First-principles data

an isolated pair of neutral Si and As atoms, lowest electronic state found, relative to the separate atoms by scalar-relativistic ωB97M-V (remark: not checked against measurements) → interaction energy (0.2 Å apart) 8778.8 eV, interaction energy (0.25 Å apart) 5491.0 eV, interaction energy (0.3 Å apart) 3572.7 eV, interaction energy (0.35 Å apart) 2412.9 eV, interaction energy (0.4 Å apart) 1696.5 eV, interaction energy (0.45 Å apart) 1237.4 eV
monoclinic hafnium oxide, Ta(i) defect, charge -2, spin 1/2, about C1 symmetry, nucleus: Hf with 7 O at 2.03 to 2.24 Å, 5.23 Å from the atom with the most spin by PBEsol on HSE06 geometries (remark: this charge is never the stable one) → net spin on the atom (in its Voronoi cell) 0.016 electrons
the gas-phase reaction VFCl3 → VCl3 + F by r2SCAN-D4//PBE0-D3(BJ) → bond dissociation enthalpy at 298 K 479.1 kJ/mol
m-zirconia, Si(Zr) defect, overall spin moment 1 μB when the defect charge is +1, 0 μB when it is 0, metastable arrangement when it is 0 by DD-r2SCAN (remark: it has rearranged away from the named sites; the carrier changes its orbital on the way; the host also self-traps holes; from an extrapolated curve; such barriers missed their lab check, and real ones can be far lower) → classical capture barrier from the configuration-coordinate curves (hole capture at charge 0) 0.00 eV
amorphous In-Ga-Zn oxide (In:Ga:Zn = 1:1:4), O atom (bonded to 1 In and 3 Zn; 3.02 Å from the defect) at an O vacancy holding one H (charge +1; as H on metal; the missing O was bonded to 4 Zn; nearest metals Zn at 2.1 Å, Zn at 2.3 Å, Zn at 2.4 Å, Zn at 2.6 Å and Zn at 3.3 Å) by r2SCAN (remark: not checked against measurements; a learned potential made the glass; includes a lasting rearrangement of the glass; without the cell's charged background, about 0.2 eV higher per unit of positive charge; with the core hole its sign may differ) → initial-state O 1s binding-energy shift (relative to its element's mean in the defect-free film) 0.17 eV, initial-state O 1s binding-energy shift (relative to the same atom without the defect) 0.32 eV
electron-impact cracking of NiCl(NH2) gas to Ni(NH2)⁺ + Cl + 2e⁻ by r2SCAN-D4//ωB97X-D3(BJ) (remark: not checked against measurements) → thermochemical threshold energy at 0 K 12.02 eV
adsorbed SiBrCl3 on the silicon-terminated (210) surface of HfSi (indexed with b < c < a) by detailed balance with unit sticking on r2SCAN+rVV10//rev-vdW-DF2 (remark: the same calculation in rev-vdW-DF2 missed its lab check on binding energies) → log10 of the desorption rate constant in s⁻¹ (200 °C) 8.9, log10 of the desorption rate constant in s⁻¹ (300 °C) 10.2, log10 of the desorption rate constant in s⁻¹ (400 °C) 11.0
amorphous WO3 with 4.1 OH per nm² (a model of tungsten's native oxide), HfCl4 adsorbed on a full inhibitor layer of bis(dimethylamino)dimethylsilane (bound by SiMe2(NMe2)2 + 2 H* → SiC4H13N* + C2H7N; 2.0 per nm²), 1.46 nm² cell by transition-state theory on r2SCAN+rVV10 (remark: not checked against measurements; one patch of a glass that a learned potential made; other bonds change too; with estimated vibrations) → Arrhenius activation energy of molecular desorption (250 °C) 1.34 eV, log10 of the prefactor of molecular desorption in s⁻¹ (250 °C) 17.8, log10 of the rate constant of molecular desorption in s⁻¹ (150 °C) 1.9, log10 of the rate constant of molecular desorption in s⁻¹ (250 °C) 4.9, log10 of the rate constant of molecular desorption in s⁻¹ (350 °C) 7.0
InGaZnO4 (R3m) with Al on 11.1% of the In sites (1.4×10²¹ cm⁻³), crystal with Ga and Zn in separate layers, periodic array of neutral dopants, at the undoped r2SCAN lattice, no spin-orbit coupling by LAK on r2SCAN geometries (remark: the same calculation in HSE06 missed its lab check) → theoretical change in the band gap on doping (between the host-like band edges) 0.002 eV
Ta adatom on the C40 TaSi2(10-11) slab terminated by a layer of Si atoms, as-cleaved surface cell kept, top atoms shifted to the lowest minimum found by RPBE (remark: not checked against measurements; its lowest form is Ta on Si's site plus Si adatom) → effective formation energy (against the bulk, stoichiometric crystal at 300 °C) 1.43 eV
borophosphosilicate glass (Si28B6P4O75, B:P:Si = 3:2:14), one Cl2 molecule, site of lowest insertion energy in one supercell, nearest atom of the unperturbed glass 2.73 Å from its center, tightest contact Cl–O 2.93 Å by rev-vdW-DF2 on r2SCAN+rVV10 geometries (remark: not checked against measurements; the glass is a bond-switching model) → solution energy (from the free gas, negative if bound) -0.35 eV
loss of one H atom from adsorbed HCOOH to the Mo(110) surface, leaving COOH* and H* by r2SCAN+rVV10//rev-vdW-DF2 (remark: the same calculation in rev-vdW-DF2 missed its lab check) → activation barrier from the adsorbed reactant 0.41 eV, energy of the transition state relative to the gas-phase reactant -1.53 eV
Si4O5N2 on Si(001), interstitial H (charge -1; 1.9 Å into the Si from the interface; nearest its centre are H at 0.0 Å, Si at 1.7 Å and Si at 1.8 Å) in a stack by PBEsol on HSE06 geometries (remark: atoms' shifts narrowly missed their lab check; one small model of the interface) → initial-state Si 2p binding-energy shift caused by the defect (one atom 2.6 Å from the defect's centre, the higher in value of 2 sorts there) -0.43 eV, initial-state Si 2p binding-energy shift caused by the defect (one atom 2.8 Å from the defect's centre) -0.42 eV, initial-state Si 2p binding-energy shift caused by the defect (one atom 3.0 Å from the defect's centre) -0.28 eV, initial-state O 1s binding-energy shift caused by the defect (one atom 3.2 Å from the defect's centre) -0.34 eV, initial-state O 1s binding-energy shift caused by the defect (one atom 3.4 Å from the defect's centre) -0.85 eV, initial-state Si 2p binding-energy shift caused by the defect (one atom 3.9 Å from the defect's centre) -0.70 eV
clean (110) surface of RuAl, surface Ru atom (bonded to 6 Al and 4 Ru, and to F and B of the adsorbate; 0.1 Å above the adsorbate-free surface's top heavy atom; one of 2 alike) beside intact adsorbed BF3, adsorbed at an areal density of 1.00/nm² by PBEsol ΔSCF on r2SCAN+rVV10 geometries (remark: its lab check passed, but had no case like this; its calibration, in a metal, may not carry over) → core-level Ru 3d5/2 binding energy (from the Fermi level, calibrated to one measured line) 278.71 eV
ferroelectric lithium tantalate (space group R3c), W(i) defect, under the most favourable growth conditions for the dopant, Δμ_W = 0 eV relative to the elemental phase by r2SCAN with HSE06 band edges (remark: a lower state may be missing; an unsure finite-size correction; the guest may have taken a host atom's site; not checked against measurements) → formation energy with Fermi level at valence band top (charge +6) -18.12 eV, formation energy with Fermi level at valence band top (charge +5) -15.05 eV, formation energy with Fermi level at valence band top (charge +4) -11.65 eV, formation energy with Fermi level in mid gap -1.81 eV
Dy/Ta co-substituted anatase TiO2 with 1 Dy and 1 Ta on the Ti sublattice per 8 f.u., lowest in energy of the arrangements tried, cell shape and volume relaxed, space group P1 by r2SCAN+rVV10 (remark: not checked against measurements) → effective coordination number of Dy 5.8, largest displacement of Dy from its ideal site 0.07 Å, mean bond length of Ta 1.972 Å, shortest bond of Ta 1.920 Å, effective coordination number of Ta 5.9, largest displacement of Ta from its ideal site 0.14 Å
CH2F2 adsorbed on bare anatase TiO2(101), coverage 0.86 per nm², intact by HSE06-D3//r2SCAN+rVV10 (remark: not checked against measurements) → adsorption energy (negative if bound) -0.51 eV
polar orthorhombic Hf0.5Zr0.5O2 with Te substituting for 12.5% of the cations, stress-free, Hf14Zr14Te4O64 SQS supercell, one configuration by r2SCAN+rVV10 → density 8.071 g/cm³, effective polar phonon frequency 282 cm-1
initially bare AlN(10-10) with 1.1 N per nm² removed and 3 Br put in place of each, 0.93 nm² supercell by HSE06//r2SCAN+rVV10 → shift of the vacuum level from the unmodified surface (against the potential deep in the slab) 1.07 eV
hexagonal gallium nitride, V(Ga)-F(N) pair, charge +1, spin 1, about Cs symmetry, nucleus: N with 3 Ga at 1.87 to 1.88 Å, 3.41 Å from the atom with the most spin by HSE06 (remark: the ground state is unsure) → net p spin on the atom (in its PAW sphere) 0.095 electrons
gas-phase formation of a rearranged O2CH⁺ ion via e⁻ + Ca(O2CH)2 → Ca(O2CH) + O2CH⁺ + 2e⁻ by r2SCAN-D4//ωB97X-D3(BJ) (remark: not checked against measurements) → thermochemical threshold energy at 0 K 13.31 eV
InGaZnO4 (amorphous), Zn atom (bonded to 4 O at 1.91 to 2.05 Å), defect-free, melt-quenched sample 6 by r2SCAN (remark: such values missed their lab check; a learned potential made the glass) → quadrupole coupling C_Q of ⁶⁷Zn 47.5 MHz, field-gradient asymmetry η 0.15
TaC in the amorphous state, rapidly cooled from the liquid state by PBEsol (remark: some light atoms bonded to each other; a learned potential made the glass) → typical distance from C to the nearest C 2.59 Å, typical distance from C to the nearest Ta 2.12 Å, typical distance from Ta to the nearest Ta 2.87 Å
H solute at the Ru(0001)∥bcc-Ta(110) CSL interface, areal solute density 1/0.76 nm⁻², commensurate 6:5 surface cells, θ = 19.5°, ε(Ta) = 0.2%, -1.8% by r2SCAN (remark: this method missed its lab check; an idealized interface, with no sites tried inside the Ta; the conductor would break within itself first) → Rice-Wang change in the work of separation per solute atom (negative if embrittling) (solute on the Ru fracture surface) -0.32 eV, change in the work of separation per area (solute on the Ru fracture surface) -0.07 J/m²